{"compound": "MnHAsO4·H2O", "space_group": "P2_1, monoclinic", "method": "r2SCAN+U+rVV10", "total magnetic moment per atom [μB per atom]": 0.00}
{"compound": "Al2 As2 Sr1", "space_group": "R-3m, rhombohedral", "method": "r2SCAN+rVV10 shifted to the HSE06 gap", "computed absorption edge offset above Eg [eV]": 1.09, "photon energy at which the direct absorption coefficient reaches 10 μm⁻¹ [eV]": 2.30, "optical absorption coefficient for vertical transitions at a wavelength of 589 nm [per μm]": 6.4, "limiting efficiency of a 0.5-micrometre-thick solar cell based on the direct absorption spectrum [%]": 7.5}
{"compound": "KLiInAs2", "space_group": "C2/m", "method": "r2SCAN+rVV10", "electron effective mass along b [m₀]": 0.072, "conduction-band effective mass at 9° from the c axis [m₀]": 0.20, "electron eff. mass (9° off the (100) normal) [m₀]": 0.26}
{"compound": "BaMn2O4(O2)2", "space_group": "Fddd", "method": "r²SCAN", "hole effective mass along the a axis [m₀]": 1.6, "hole effective mass along the b axis [m₀]": 7.5, "effective mass of holes in the c direction [m₀]": 7.8}
{"compound": "Ca1 In1 Pd2", "space_group": "P6_3/mmc, hexagonal", "method": "r²SCAN", "Pd–In nearest-neighbor distance [Å]": 2.74, "Ca–Pd nearest-neighbor distance [Å]": 2.98}
{"compound": "La1 Sb4 Y3", "space_group": "Cmmm, orthorhombic", "method": "r2SCAN+rVV10", "partial DOS of La 5d states at EF per eV and La atom": 0.12, "partial DOS of La 4f states at EF per eV and La atom": 0.029, "partial DOS of Y 4d states at EF per eV and Y atom": 0.11, "partial DOS of Sb 5s states at EF per eV and Sb atom": 0.00, "partial DOS of Sb 5p states at EF per eV and Sb atom": 0.082}
{"compound": "Ge13 Ir4 Yb3", "space_group": "Pm-3n, cubic", "method": "r²SCAN", "average QTAIM charge of Yb [e]": 1.48, "average QTAIM charge of Ir [e]": -1.16, "average QTAIM charge of Ge [e]": 0.02}
{"compound": "Mo1 Pt1 Ti3", "space_group": "Cmcm, orthorhombic", "method": "r²SCAN", "Ti–Mo nearest-neighbor distance [Å]": 2.68, "Ti–Pt nearest-neighbor distance [Å]": 2.68}